Simulation summary

HSE06 on r2SCAN geometries gives an O atom (bonded to 1 In, 1 Ga and 1 Zn; 3.07 Å from the defect) at an O vacancy holding one H (charge -1; as H on metal; the missing O was bonded to 2 In and 2 Zn; nearest metals In at 1.5 Å, In at 2.1 Å, Zn at 2.5 Å, Zn at 2.6 Å and Ga at 3.9 Å) in low-density amorphous InGaZnO4 (5.24 g/cm³) (remark: such values missed their lab check; a learned potential made the glass; metals trap two of the electrons, and in HSE06 such forms are almost never as stable as charge +1) a quadrupole coupling C_Q of ¹⁷O of 5.55 MHz.